Computed values

A surface O atom (bonded to 2 Si; 2.7 Å below the surface's top heavy atom; one of 14 alike) of non-crystalline SiO2 carrying 4.1 fluorine atoms per nm² of surface was studied in HSE06 ΔSCF on r2SCAN+rVV10 geometries (remark: its lab check passed, but had no case like this; one small patch, and a learned potential made the glass; the surface is metastable, as it has a lower form), where its core-level O 1s binding energy (from the vacuum level, calibrated to one measured line) equals 538.80 eV and its core-level O 1s binding-energy shift (relative to the substrate's own line) equals -0.01 eV.
Within r2SCAN ΔSCF on r2SCAN+rVV10 geometries, a surface O atom (bonded to H and 2 Al; donating an H bond to O; 3.1 Å below the adsorbate-free surface's top heavy atom) beside intact adsorbed NH on a-Al2O3 (7.2 OH/nm²) (adsorbed at an areal density of 0.90/nm²) (remark: one small patch, and a learned potential made the glass; the surface is metastable, as it has a lower form; at best metastable, as a reacted form is lower; a bond of the surface opens) is found to have a core-level O 1s binding energy (from the vacuum level of the adsorbate-free surface, calibrated to one measured line) of 537.05 eV, a core-level O 1s binding-energy shift (relative to the substrate's own line) of 1.02 eV, an initial-state part of the O 1s shift (relative to the substrate's own line) of 0.46 eV and a final-state (screening) part of the O 1s shift (relative to the substrate's own line) of 0.56 eV.
Within RPBE ΔSCF on r2SCAN+rVV10 geometries, an O atom (bonded to 3 Rh of the surface) of reacted N2O (split into N2 (on Rh) and O (on Rh)) on adsorbate-free Rh (111) facet (adsorbed at an areal density of 1.01/nm²) (remark: other products may be lower) is found to have a core-level O 1s binding energy (from the Fermi level, calibrated to one measured line) of 529.92 eV.
An O atom (bonded to C and Si) of intact adsorbed (3-aminopropyl)triethoxysilane on (-111)-oriented monoclinic HfO2 after surface hydroxylation (2.3 × 10¹⁴ terminal and 2.3 × 10¹⁴ bridging OH groups/cm²) (adsorbed at an areal density of 0.76/nm²) was studied in PBEsol ΔSCF on r2SCAN+rVV10 geometries (remark: its lab check passed, but had no case like this; partly dissociated, with a bond stretched by over 18%; a bond of the surface opens), where its core-level O 1s binding energy (from the vacuum level of the adsorbate-free surface, calibrated to one measured line) equals 536.61 eV and its core-level O 1s binding-energy shift (relative to the substrate's own line) equals 1.26 eV.
A surface O atom (bonded to Si, and to Si of the adsorbate; level with the adsorbate-free surface's top heavy atom) beside the adsorbed product of the step O-H* + SiMe3(NMe2) → O-SiMe3* + HNMe2 on (OH + H)/Si(100)-(2×1) (one pair per dimer, all OH on one side of the row) (adsorbed at an areal density of 0.85/nm²) was studied in r2SCAN ΔSCF on r2SCAN+rVV10 geometries (remark: its lab check passed, but had no case like this; the product may have lower forms), where its core-level O 1s binding energy (from the vacuum level of the adsorbate-free surface, calibrated to one measured line) equals 535.75 eV.
A surface O atom (bonded to Ge, and to Hf of the adsorbate; level with the adsorbate-free surface's top heavy atom) beside the adsorbed product of the step O-H* + Hf(NEtMe)4 → O-Hf(NEtMe)3* + HNEtMe on (OH + H)/Ge(100)-(2×1) (one pair per dimer, all OH on one side of the row) (adsorbed at an areal density of 0.78/nm²) was studied in PBEsol ΔSCF on r2SCAN+rVV10 geometries (remark: its lab check passed, but had no case like this; the product may have lower forms), where its core-level O 1s binding energy (from the vacuum level of the adsorbate-free surface, calibrated to one measured line) equals 534.83 eV.
Within HSE06 ΔSCF on r2SCAN+rVV10 geometries, an O atom (in CH3O3S; bonded to S, and to 2 La of the surface; accepting an H bond from O) of the adsorbed product of the step OH* + MeSO3H → O3SMe* + H2O on (0001)-oriented hexagonal La2O3 with a hydroxylated surface carrying 10.0 OH sites per nm² (adsorbed at an areal density of 0.83/nm²) (remark: its lab check passed, but had no case like this; one of several forms of this termination; the surface is metastable, as it has a lower form; the product may have lower forms; a little less sure, as it converged slowly) is found to have a core-level O 1s binding energy (from the vacuum level of the adsorbate-free surface, calibrated to one measured line) of 536.13 eV.
The mean line of the regular O atoms inside the amorphous Al2O3 in a stack of o-HfO2(100) on a-Al2O3 was studied in r2SCAN ΔSCF on HSE06 geometries (remark: one small model of the interface; the band offset between the layers probably has the wrong sign), where its core-level O 1s binding energy (from the valence band maximum of orthorhombic HfO2, calibrated to one measured line) equals 528.89 eV.
Within PBEsol ΔSCF on r2SCAN+rVV10 geometries, an O atom (in C2F3O2; bonded to C, and to Ir of the surface; one of 2 alike) of reacted CF3COOH (split into C2F3O2 (on Ir) and H (on O)) on p(2×2)-O/Ir(111) (0.25 ML, fcc hollow) (adsorbed at an areal density of 0.98/nm²) (remark: its lab check passed, but had no case like this; other products may be lower) is found to have a core-level O 1s binding energy (from the Fermi level, calibrated to one measured line) of 531.90 eV.
A surface O atom (bonded to 3 Mo, and to Hf of the adsorbate; 0.2 Å above the adsorbate-free surface's top heavy atom; one of 2 alike) beside reacted HfCl4 (split into Cl3Hf (on Mo and O) and Cl (on Mo)) on p(2×1)-O/Mo(110) (0.5 ML, threefold hollow) (adsorbed at an areal density of 0.89/nm²) was studied in r2SCAN ΔSCF on r2SCAN+rVV10 geometries (remark: its lab check passed, but had no case like this; other products may be lower), where its core-level O 1s binding energy (from the Fermi level, calibrated to one measured line) equals 530.92 eV.
Within r2SCAN ΔSCF on r2SCAN+rVV10 geometries, a surface O atom (bonded to 3 Ru; level with the surface's top heavy atom; one of 4 alike) of Ru(0001)-p(2×2)-O (θ = 1/4, hcp sites) is found to have a core-level O 1s binding energy (from the Fermi level, calibrated to one measured line) of 530.12 eV.
Within PBEsol ΔSCF on r2SCAN+rVV10 geometries, a surface O atom (bonded to H and Zn, and to Zn of the adsorbate; accepting an H bond from O; 0.6 Å above the adsorbate-free surface's top heavy atom) beside the adsorbed product of the step O-ZnEt* + O3 → O-Zn(CH2CH2-OOOH)* (earlier: ZnEt2 binds at O-H and loses Et as C2H6) on hydroxylated w-ZnO(0001) with a bridging OH coverage of 5.6 nm⁻² (adsorbed at an areal density of 0.92/nm²) (remark: its lab check passed, but had no case like this; the slab has an unscreened polarization field; the slab's own field lowers the top's lines by roughly 0.2 eV against the substrate's; the product may have lower forms) is found to have a core-level O 1s binding energy (from the vacuum level of the adsorbate-free surface, calibrated to one measured line) of 534.93 eV and a core-level O 1s binding-energy shift (relative to the substrate's own line) of 1.40 eV.
An O atom (bonded to H and C, and to Al of the surface) of intact adsorbed iPrOH on clean AlN(10-10) surface (adsorbed at an areal density of 1.08/nm²) was studied in r2SCAN ΔSCF on r2SCAN+rVV10 geometries (remark: its lab check passed, but had no case like this; at best metastable, as a reacted form is lower), where its core-level O 1s binding energy (from the vacuum level of the adsorbate-free surface, calibrated to one measured line) equals 539.48 eV.